Computed values

hexagonal gallium nitride, Os atom occupying a Ga lattice site, charge +2, spin 1/2, about Cs symmetry, nucleus: Os with 4 N at 1.88 to 1.96 Å, part of the defect and with the most spin by PBEsol on HSE06 geometries (remark: transition-metal guests' couplings missed their lab check; the orbital term is left out, and may be large; the isotropic part lacks core polarization) -> Os-189 anisotropic HFCC b (A∥ = a + 2b) -66.7 MHz
cubic gallium phosphide, Os atom occupying a Ga lattice site, charge 0, spin 1/2, about C3v symmetry, nucleus: Os with 4 P at 2.27 to 2.30 Å, part of the defect and with the most spin by PBEsol on HSE06 geometries (remark: transition-metal guests' couplings missed their lab check; the orbital term is left out, and may be large; the isotropic part lacks core polarization) -> Os-189 anisotropic HFCC b (A∥ = a + 2b) 78.8 MHz
β-gallium oxide (C2/m), Os atom occupying a Ga lattice site, charge +2, spin 3/2, on the Ga site with 6 O at a mean 2.00 Å, about Cs symmetry, nucleus: Os with 6 O at 1.92 to 2.00 Å, part of the defect and with the most spin by DD-PBE0 on HSE06 geometries (remark: transition-metal guests' couplings missed their lab check; the orbital term is left out, and may be large; the isotropic part lacks core polarization) -> Os-189 anisotropic HFCC b (A∥ = a + 2b) 1.72 MHz